With r2SCAN meta-GGA, we obtain for GaZnCu4TiSc in P4/mmm, No. 123 a formation energy of -0.29 eV per atom. With r²SCAN+U, we obtain for In2CoO4 in Fd-3m, No. 227 a formation energy of -1.71 eV per atom. With r2SCAN meta-GGA, we obtain for ScY3Ca4Se8 in R-3m, No. 166 a formation energy of -2.12 eV per atom. With r2SCAN meta-GGA, we obtain for Zr3Ta in Pmmn a formation energy of 0.12 eV per atom. With r2SCAN meta-GGA, we obtain for Cd2FeBaH8 in P-3m1, No. 164 a formation energy of -0.17 eV per atom. With r2SCAN meta-GGA, we obtain for Ti2ZrCaO7 in C2, No. 5 a formation energy of -3.45 eV per atom. In the lab, Ti2ZrCaO7 (zirconolite, C2/c) shows a formation enthalpy of -3713.8 kJ/mol (298.15 K, oxide melt solution calorimetry). Calculations on Rb3PuBr6 in P21/c with r²SCAN+rVV10 yield a formation energy of -1.99 eV per atom. With r2SCAN meta-GGA, we obtain for BiMg2Sc in P4/mmm, No. 123 a formation energy of -0.28 eV per atom. With r2SCAN meta-GGA, we obtain for CuHgF3 in P-1 a formation energy of -1.59 eV per atom. Calculations on RaSeF6 in R-3m with r2SCAN meta-GGA yield a formation energy of -2.65 eV per atom. Calculations on PuSrRbBr6 in P-31c, No. 163 with r²SCAN+U yield a formation energy of -2.14 eV per atom. Calculations on Cu2Pb5Cl12 in C2/m, No. 12 with r²SCAN+rVV10 yield a formation energy of -1.22 eV per atom. Calculations on Pd9SrBa2 in R-3m, No. 166 with r2SCAN meta-GGA yield a formation energy of -0.51 eV per atom. Calculations on VI2·2H2O in P-1, No. 2 with r²SCAN+U+rVV10 yield a formation energy of -1.00 eV per atom. With r2SCAN meta-GGA, we obtain for AlVZr in Amm2, No. 38 a formation energy of -0.33 eV per atom. Calculations on Zn2ZrF8 in C2/m with r2SCAN meta-GGA yield a formation energy of -3.18 eV per atom. Calculations on InNiTi2 in P4/mmm, No. 123 with r2SCAN meta-GGA yield a formation energy of -0.28 eV per atom. Calculations on MnLaBaH6 in F-43m, No. 216 with r2SCAN meta-GGA yield a formation energy of -0.50 eV per atom. With r²SCAN+rVV10, we obtain for CeS2Br2 in C2/m, No. 12 a formation energy of -1.53 eV per atom. Calculations on RhY7S5 in Cmcm, No. 63 with r2SCAN meta-GGA yield a formation energy of -1.90 eV per atom. Calculations on GaPb2NaO6 in R3, No. 146 with r2SCAN meta-GGA yield a formation energy of -1.38 eV per atom. Calculations on NiCoTa4 in I422, No. 97 with r2SCAN meta-GGA yield a formation energy of -0.22 eV per atom. Calculations on C8H24Cu5N34 in P-1, No. 2 with r²SCAN+rVV10 yield a formation energy of 0.18 eV per atom. Calculations on IrMnBaP2 in I-4m2, No. 119 with r2SCAN meta-GGA yield a formation energy of -0.96 eV per atom.